Q: What does SevenNet-0 (machine-learned potential) give for rock-salt ScN [Fm-3m] (+4.5% (001) biaxial strain, out-of-plane dimension fixed)?
A: The lowest zone-center optical phonon frequency (negative if imaginary) is 141.1 cm^-1.

Q: What does DFT-PBE give for wurtzite ZnO (shear strain of +1.8% between the [0001] and [11-20] directions)?
A: The lowest zone-center optical phonon frequency (negative if imaginary) is 91.72 cm^-1.

Q: What does MACE-MPA-0 (machine-learned potential) give for Cd2 Se1 Te1 [R3m]?
A: The lowest zone-center optical phonon frequency (negative if imaginary) is 29.76 cm^-1.

Q: What does EAM (force field) give for Ag3 Pd1 [I4/mmm] (+3% uniaxial deformation along [001], cell otherwise fixed)?
A: The lowest zone-center optical phonon frequency (negative if imaginary) is 104.0 cm^-1.

Task: estimate the PET-MAD-S 1.6 (machine-learned potential) result for Hf1 Si2 Ti1 [Pmmm].
Answer: lowest zone-center optical phonon frequency (negative if imaginary) -79.06 cm^-1

Task: estimate the DFT-PBEsol result for Ga1 In1 N6 Sc4 [Pm].
Answer: lowest zone-center optical phonon frequency (negative if imaginary) 92.54 cm^-1

Q: What does DFT-PBEsol give for Mn1 Se1 [P63/mmc] (+1.5% (10-10) biaxial strain, out-of-plane dimension fixed)?
A: The lowest zone-center optical phonon frequency (negative if imaginary) is 85.25 cm^-1.

Q: What does rev-vdW-DF2 give for Ga1 In1 Se2 [R3m]?
A: The lowest zone-center optical phonon frequency (negative if imaginary) is 43.35 cm^-1.

Q: What does PET-OMAD-S (machine-learned potential) give for Pb2Bi [P6/mmm]?
A: The lowest zone-center optical phonon frequency (negative if imaginary) is -38.22 cm^-1.

Q: What does PBE+D3 give for Ba2 Hg1 O4 Zn1 [P4/mmm]?
A: The lowest zone-center optical phonon frequency (negative if imaginary) is 52.64 cm^-1.

Task: estimate the MACE-MPA-0 (machine-learned potential) result for C1 Ge7 [P3m1].
Answer: lowest zone-center optical phonon frequency (negative if imaginary) 50.95 cm^-1

Q: What does DFT-PBE give for CuAu-ordered InGaP2 [P-4m2] (biaxial ε_∥ = -1.5%, (001) plane)?
A: The lowest zone-center optical phonon frequency (negative if imaginary) is 79.64 cm^-1.

Task: estimate the PET-MAD-S 1.6+D3(BJ) (machine-learned potential) result for Bi2 Sb2 Se3 Te3 [Pm].
Answer: lowest zone-center optical phonon frequency (negative if imaginary) 37.05 cm^-1

Task: estimate the PET-OMAD-S+D3(BJ) (machine-learned potential) result for In3Sc5N8 [P3m1].
Answer: lowest zone-center optical phonon frequency (negative if imaginary) 73.73 cm^-1

Task: estimate the PET-OMAD-S (machine-learned potential) result for a 2D form of In1 S1 (uniaxial strain of +1.5% in the sheet plane, transverse to the shortest primitive vector, no Poisson relaxation).
Answer: lowest zone-center optical phonon frequency (negative if imaginary) 37.06 cm^-1

Q: What does CHGNet 0.3.0+D3(BJ) (machine-learned potential) give for Cd1 S2 Zn1 [P3m1] (in the CdZnSe2 lattice)?
A: The lowest zone-center optical phonon frequency (negative if imaginary) is 46.88 cm^-1.

Task: estimate the PET-OMat-S (machine-learned potential) result for a 2D form of Br1 F1 N2 Ti2 (both in-plane lattice constants changed by +1.5%).
Answer: lowest zone-center optical phonon frequency (negative if imaginary) -138.7 cm^-1

Task: estimate the PET-MAD-S 1.6 (machine-learned potential) result for a sheet of SnPbSSe.
Answer: lowest zone-center optical phonon frequency (negative if imaginary) -35.83 cm^-1

Q: What does DFT-PBEsol give for a 2D form of O2 Rh1 (both in-plane lattice constants changed by +2%)?
A: The lowest zone-center optical phonon frequency (negative if imaginary) is 442.3 cm^-1.

Task: estimate the MACE-MPA-0 (machine-learned potential) result for TaNbGe2 [R-3m].
Answer: lowest zone-center optical phonon frequency (negative if imaginary) 97.80 cm^-1

Q: What does MACE-MPA-0 (machine-learned potential) give for rutile-type ZrO2?
A: The lowest zone-center optical phonon frequency (negative if imaginary) is 112.9 cm^-1.

Task: estimate the MACE-MPA-0 (machine-learned potential) result for Al1 O9 Ti2 Y3 [P-3m1].
Answer: lowest zone-center optical phonon frequency (negative if imaginary) -215.3 cm^-1

Task: estimate the DFT (LDA) result for In2GaPSb2 [P3m1].
Answer: lowest zone-center optical phonon frequency (negative if imaginary) 34.36 cm^-1

Task: estimate the PET-OMat-S+D3(BJ) (machine-learned potential) result for In3As2Sb [P1].
Answer: lowest zone-center optical phonon frequency (negative if imaginary) 28.49 cm^-1

Task: estimate the rev-vdW-DF2 result for a 2D form of Te2 W1.
Answer: lowest zone-center optical phonon frequency (negative if imaginary) 119.3 cm^-1

Task: estimate the SevenNet-l3i5 (machine-learned potential) result for Cd3 Se1 Te2 [P63mc].
Answer: lowest zone-center optical phonon frequency (negative if imaginary) 17.97 cm^-1

Task: estimate the MACE-MPA-0 (machine-learned potential) result for Ag1 Ca2 Co1 [P4/mmm].
Answer: lowest zone-center optical phonon frequency (negative if imaginary) 85.79 cm^-1

Q: What does vdW-DF2 give for NaCl-type LaSb (biaxial ε_∥ = -2%, (001) plane)?
A: The lowest zone-center optical phonon frequency (negative if imaginary) is 96.49 cm^-1.

Task: estimate the DFT-PBE result for W2MoO9 [Cmmm].
Answer: lowest zone-center optical phonon frequency (negative if imaginary) -418.9 cm^-1

Q: What does PBE+D3(BJ) give for BiSbS2I2 [Pmn21] (+0.5% uniaxial strain along [100])?
A: The lowest zone-center optical phonon frequency (negative if imaginary) is 28.42 cm^-1.

Task: estimate the AM05 result for Bi1 H5 Li2 [I4/m] (remark: doubtful: the cell's symmetry or starting geometry may have kept it from a lower structure).
Answer: lowest zone-center optical phonon frequency (negative if imaginary) -2111 cm^-1

Q: What does DFT-PBE give for Au2 Hf1 [I4/mmm]?
A: The lowest zone-center optical phonon frequency (negative if imaginary) is 100.5 cm^-1.